pristine Mo(110), MoCl5 adsorbed on a full inhibitor layer of butanethiol (bound by BuSH → C4H9S* + ½ H2; 5.9 per nm²), surface cell area 1.54 nm² by r2SCAN+rVV10 (remark: not checked against measurements; it binds more strongly between the inhibitors; the adsorbed precursor is ionized, so this holds only at about one per cell) → non-dissociative adsorption energy (negative if bound) -1.75 eV
a-SiO2 with a surface OH coverage of 4.1 per nm², bis(ethylbenzene)molybdenum adsorbed on a full inhibitor layer of bis(dimethylamino)dimethylsilane (bound by SiMe2(NMe2)2 + H* → SiC4H12N* + C2H7N; 2.1 per nm²), less one molecule per cell,, surface cell area 1.45 nm² by HSE06-D3(BJ)//r2SCAN+rVV10 (remark: not checked against measurements; one patch of a glass that a learned potential made; the reference layer relaxed to a lower form; the slab has a lower form) → non-dissociative adsorption energy (negative if bound) -1.03 eV
pristine Ru(0001), bis(ethylcyclopentadienyl)ruthenium adsorbed on a full inhibitor layer of benzaldehyde (bound by benzaldehyde → C7H5O* + ½ H2; 2.5 per nm²), less one molecule per cell,, surface cell area 1.57 nm² by optB88-vdW//r2SCAN+rVV10 (remark: not checked against measurements) → non-dissociative adsorption energy (negative if bound) -1.34 eV
pristine W(110), (cyclopentadienyl)tris(dimethylamido)hafnium adsorbed on a full inhibitor layer of C6H6 (bound by C6H6 → C6H5* + ½ H2; 2.7 per nm²), less one molecule per cell,, surface cell area 1.48 nm² by rev-vdW-DF2//r2SCAN+rVV10 (remark: not checked against measurements) → non-dissociative adsorption energy (negative if bound) -1.77 eV
a-HfO2 with a surface OH coverage of 6.7 per nm², tetrakis(dimethylamido)hafnium adsorbed on a full inhibitor layer of methanesulfonic acid (bound by MeSO3H + OH* → CH3SO3* + H2O; 4.2 per nm²), surface cell area 1.19 nm² by HSE06-D3(BJ)//r2SCAN+rVV10 (remark: not checked against measurements; one patch of a glass that a learned potential made) → non-dissociative adsorption energy (negative if bound) -0.94 eV
a-Al2O3 with a surface OH coverage of 7.2 per nm², bis(tert-butylimido)bis(dimethylamido)molybdenum adsorbed on a full inhibitor layer of bis(dimethylamino)dimethylsilane (bound by SiMe2(NMe2)2 + H* → SiC4H12N* + C2H7N; 1.8 per nm²), less one molecule per cell,, surface cell area 1.11 nm² by optB88-vdW//r2SCAN+rVV10 (remark: not checked against measurements; crowded by its periodic images; it binds more strongly between the inhibitors; one patch of a glass that a learned potential made; the slab has a lower form) → non-dissociative adsorption energy (negative if bound) -1.63 eV
amorphous TiO2 with 4.1 OH per nm², H2O adsorbed on a full inhibitor layer of 3-hexyne (bound by hexyne + H* → C6H11*; 2.7 per nm²), 1.46 nm² cell by optB88-vdW//r2SCAN+rVV10 (remark: r2SCAN+rVV10 missed its lab check on layers' densities and losses; one patch of a glass that a learned potential made) → non-dissociative adsorption energy (negative if bound) -0.79 eV
amorphous Si3N4 film surface with NH2 and NH site densities of 4.3 and 4.3 nm⁻², respectively, tricarbonyl(trimethylenemethane)ruthenium adsorbed on a full inhibitor layer of CF3COOH (bound by CF3COOH + NH2* → C2O2F3* + NH3; 3.4 per nm²), less one molecule per cell,, surface cell area 1.16 nm² by r2SCAN+rVV10 (remark: not checked against measurements; one patch of a glass that a learned potential made; the slab has a lower form) → non-dissociative adsorption energy (negative if bound) -0.77 eV
bare TiN(100) slab, bis(cyclopentadienyl)ruthenium adsorbed on a full inhibitor layer of acetylacetone (enol) (bound by Hacac → C5H7O2* + ½ H2; 3.4 per nm²), surface cell area 1.78 nm² by rev-vdW-DF2//r2SCAN+rVV10 (remark: not checked against measurements) → non-dissociative adsorption energy (negative if bound) -0.51 eV
pristine Cu(111), HfCl4 adsorbed, surface cell area 0.88 nm² by r2SCAN+rVV10 → non-dissociative adsorption energy (negative if bound) -1.24 eV